We ran PBEsol on HSE06 geometries on a complex of interstitial C and a substitutional Zn atom in diamond cubic elemental silicon (charge -1, spin 1/2, about C2v symmetry, nucleus: Si with 4 Si at 2.34 to 2.36 Å, 5.2 Å from the atom with the most spin, mean of 4 alike) (remark: a lower, rearranged state exists; the isotropic part lacks core polarization) and found that its Fermi-contact hyperfine coupling a for silicon-29 is -19.2 MHz and its A_dip(²⁹Si) (A∥ = A_iso + 2A_dip) is -1.16 MHz.
We ran DD-PBE0 on HSE06 geometries on Mg on Si's site next to interstitial H in 4H-SiC (P63mc) (4H polytype, charge 0, spin 1/2, on the quasi-cubic site of Si, about C1 symmetry, nucleus: Si with 4 C at 1.86 to 1.91 Å, 1.87 Å from the atom with the most spin) (remark: the isotropic part lacks core polarization) and found that its Fermi-contact hyperfine coupling a for silicon-29 is 21.6 MHz and its A_dip(²⁹Si) (A∥ = A_iso + 2A_dip) is 0.25 MHz.